## bare Ru(0001), reaction HfCl4 → HfCl3* + Cl* at a full inhibitor layer of benzenethiol (bound by PhSH → C6H5* + S* + ½ H2; 1.9 per nm²), less one molecule per cell,, 1.57 nm² cell
r²SCAN+rVV10 results
remark: not checked against measurements
transition-state energy (relative to the separated reactants): -2.66 eV
activation barrier (from the adsorbed state): 0.18 eV
shift of the transition-state energy by the inhibitor (inhibited less uninhibited surface, each at its best site): 0.16 eV
reaction energy (from the separated reactants to the adsorbed products): -3.02 eV

## W(110) (clean surface), reaction Ru(EtCp)2 → C14H17Ru* + H* (by C-H scission; Ru(EtCp)2 = bis(ethylcyclopentadienyl)ruthenium) at a full inhibitor layer of (dimethylamino)trimethylsilane (bound by SiMe3(NMe2) → SiC5H14N* + ½ H2; 2.0 per nm²), simulation cell cross-section 1.48 nm²
r²SCAN+rVV10 results
remark: not checked against measurements; the inhibitors move aside, over an unknown barrier
transition-state energy (relative to the separated reactants): 0.89 eV
activation barrier (from the adsorbed state): 1.54 eV
shift of the transition-state energy by the inhibitor (inhibited less uninhibited surface, each at its best site): 4.91 eV
reaction energy (from the separated reactants to the adsorbed products): -0.66 eV

## a-Si$_3$N$_4$ with 4.3 NH$_2$/nm² and 4.3 NH/nm², reaction N-H* + MoCl5 → N-MoCl4* + HCl at a full inhibitor layer of 1,2,4-triazole (bound by triazole + NH2* → C2H2N3* + NH3; 3.4 per nm²), less one molecule per cell,, simulation cell cross-section 1.16 nm²
rev-vdW-DF2//r²SCAN+rVV10 results
remark: not checked against measurements; an unconfirmed saddle; its edge-sharing tetrahedra may be unusually reactive; one patch of a glass that a learned potential made; the slab has a lower form
transition-state energy (relative to the separated reactants): 0.07 eV
activation barrier (from the adsorbed state): 1.54 eV
shift of the transition-state energy by the inhibitor (inhibited less uninhibited surface, each at its best site): 0.91 eV

## Mo(110) (clean surface), reaction [C5H7O2]* + Hf(NMe2)4 → NMe2* + [C5H7O2]Hf(NMe2)3* (Hf(NMe2)4 = tetrakis(dimethylamido)hafnium) at a full inhibitor layer of acetylacetone (enol) (bound by Hacac → C5H7O2* + ½ H2; 3.3 per nm²), less one molecule per cell,, simulation cell cross-section 1.54 nm²
rev-vdW-DF2//r²SCAN+rVV10 results
remark: not checked against measurements; the reference layer relaxed to a lower form
transition-state energy (relative to the separated reactants): 0.56 eV
activation barrier (from the adsorbed state): 1.22 eV
reaction energy (from the separated reactants to the adsorbed products): 0.16 eV

## OH-terminated amorphous HfO$_2$ (6.7 OH nm⁻²), reaction HfCl4 → HfCl3* + Cl* at a full inhibitor layer of benzenethiol (bound by PhSH + OH* → C6H5S* + H2O; 4.2 per nm²), simulation cell cross-section 1.19 nm²
ωB97M-V//r²SCAN+rVV10 results
remark: not checked against measurements; one patch of a glass that a learned potential made
transition-state energy (relative to the separated reactants): 0.07 eV
activation barrier (from the adsorbed state): 0.89 eV
shift of the transition-state energy by the inhibitor (inhibited less uninhibited surface, each at its best site): 2.61 eV
reaction energy (from the separated reactants to the adsorbed products): -0.08 eV

## amorphous Al2O3 with 7.2 OH per nm², reaction [C2H5O]* + HfCl4 → Cl* + [C2H5O]HfCl3 at a full inhibitor layer of ethanol (bound by EtOH + OH* → C2H5O* + H2O; 5.4 per nm²), 1.11 nm² cell
ωB97M-V//r²SCAN+rVV10 results
remark: not checked against measurements; from a constrained structure, not a true saddle; one patch of a glass that a learned potential made; the slab has a lower form
transition-state energy (relative to the separated reactants): -0.72 eV
activation barrier (from the adsorbed state): 0.46 eV

## amorphous SiO2 with 4.1 OH per nm², reaction Ru(dmbd)(CO)3 → Ru(dmbd)(CO)2* + CO (Ru(dmbd)(CO)3 = tricarbonyl(2,3-dimethylbutadiene)ruthenium) at a full inhibitor layer of bis(dimethylamino)dimethylsilane (bound by SiMe2(NMe2)2 + H* → SiC4H12N* + C2H7N; 2.1 per nm²), 1.45 nm² cell
rev-vdW-DF2//r²SCAN+rVV10 results
remark: not checked against measurements; one patch of a glass that a learned potential made; the slab has a lower form
transition-state energy (relative to the separated reactants): 1.65 eV
activation barrier (from the adsorbed state): 2.33 eV
reaction energy (from the separated reactants to the adsorbed products): 1.43 eV
reaction energy (from the separated reactants to the separated products): 1.58 eV

## organosilicate glass (SiCOH) with two methyl groups to three Si (modelled as Si27C18O45H54), reaction Si-O + H2S → Si-SH + H-O of one molecule with one Si-O bond, at one 1.63 Å bond picked for a low transition state, with the attacked Si bonded to 4 O, and the leaving O to 2 Si at an angle of 126° to the bond
PBE0-D3(BJ) on r²SCAN+rVV10 geometries results
remark: barely checked against measurements; the glass is a bond-switching model; probably about 0.2 eV too low, to judge by coupled cluster on molecules
transition-state energy (relative to the free gas and the empty glass): 1.42 eV
activation barrier (from the molecule's lowest state beside the bond): 1.79 eV

## bare TiN(100) slab, reaction Ru(EtCp)2 → C14H17Ru* + H* (by C-H scission, on the surface's metal atoms; Ru(EtCp)2 = bis(ethylcyclopentadienyl)ruthenium) at a full inhibitor layer of bis(dimethylamino)dimethylsilane (bound by SiMe2(NMe2)2 → SiC4H12N* + C2H6N*; 1.1 per nm²), less one molecule per cell,, simulation cell cross-section 1.78 nm²
optB88-vdW//r²SCAN+rVV10 results
remark: not checked against measurements; from a constrained structure, not a true saddle
transition-state energy (relative to the separated reactants): 0.15 eV
activation barrier (from the adsorbed state): 1.36 eV
shift of the transition-state energy by the inhibitor (inhibited less uninhibited surface, each at its best site): -0.06 eV

## hydroxylated m-ZrO$_2$(-111) with 4.5 × 10¹⁴ bridging OH/cm², reaction [C5H7O2]* + Ru(tmm)(CO)3 → [C5H7O2]Ru(tmm)(CO)2* + CO (Ru(tmm)(CO)3 = tricarbonyl(trimethylenemethane)ruthenium) at a full inhibitor layer of acetylacetone (enol) (bound by Hacac + OH* → C5H7O2* + H2O; 3.0 per nm²), less one molecule per cell,, simulation cell cross-section 1.33 nm²
r²SCAN+rVV10 results
remark: not checked against measurements; from a constrained structure, not a true saddle; the reference layer relaxed to a lower form
transition-state energy (relative to the separated reactants): 1.81 eV
activation barrier (from the adsorbed state): 2.42 eV

## Cu(111) (clean surface), reaction MoO2Cl2 → MoO2Cl* + Cl* at a full inhibitor layer of pyridine (bound by pyridine → C5H4N* + ½ H2; 4.7 per nm²), simulation cell cross-section 1.48 nm²
rev-vdW-DF2//r²SCAN+rVV10 results
remark: not checked against measurements; the inhibitors move aside, over an unknown barrier
transition-state energy (relative to the separated reactants): 0.77 eV
shift of the transition-state energy by the inhibitor (inhibited less uninhibited surface, each at its best site): 1.53 eV
reaction energy (from the separated reactants to the adsorbed products): -0.31 eV

## Si(100)-2×1:H, with a single H on every dimer atom, reaction Si-H* + RuO4 → Si-(RuO4·H)*, simulation cell cross-section 1.18 nm²
rev-vdW-DF2//r²SCAN+rVV10 results
remark: r2SCAN+rVV10 missed its lab check on barriers; a lower path may exist
transition-state energy (relative to the separated reactants): -0.26 eV

## disordered RuO2 layer on Ru(0001), with 3.8 OH per nm² (a model of ruthenium's native oxide), reaction Ru(tmm)(CO)3 → C7H5O3Ru* + H* (by C-H scission; Ru(tmm)(CO)3 = tricarbonyl(trimethylenemethane)ruthenium), 1.57 nm² cell
optB88-vdW//r²SCAN+rVV10 results
remark: r2SCAN+rVV10 missed its lab check on barriers; its electronic state is in doubt; one patch of a glass that a learned potential made
transition-state energy (relative to the separated reactants): 0.47 eV